According to r²SCAN, a CoNiNa2O4(110) slab (space group Imma, #74) has a surface energy per unit area of 0.77 J/m^2.
At the r2SCAN+rVV10 level, SrC3 (space group Pnnm, #58) shows a net magnetization of 0.00 μB/atom.
According to r²SCAN, Cr7Ge (space group C2/m) has an E_form of 0.02 eV per atom.
According to r²SCAN, Ti4ON4 (space group Cmcm) has a ρ_calc of 5.01 g cm⁻³, a decomposition energy (negative if stable) of 67 meV/atom, a cohesive energy (E_coh) of 6.56 eV per atom and a D(EF) of 0.36 per eV per atom.
According to HSE06 fit to orders, NiB2O4 (space group C2/c) (transition: Néel) has a mean-field Néel temperature T_N from HSE06 energy mapping of 20 K, a Curie–Weiss temperature ΘCW from a spin-model fit to HSE06 energies of magnetic orders of -23 K, a magnon bandwidth from HSE06 energy mapping of 6 meV and a magnon speed from a fit to HSE06 energies of magnetic configurations of 4.0 km/s.
At the HSE06 fit to orders level, VAl2O4 (space group P4122, #91) (transition: Néel) shows a mean-field Néel temperature T_N from HSE06 energy mapping of 1099 K and a Curie–Weiss temperature ΘCW from a spin-model fit to HSE06 energies of magnetic orders of -1131 K.
According to r2SCAN+rVV10, AuCoCuSe3 (space group P21/c, #14) (nonmagnetic calculation) has an E_form of -0.18 eV per atom.
At the r2SCAN+rVV10 level, InSbO3 (space group R3m, #160) shows a calculated band-gap energy of 3.61 eV.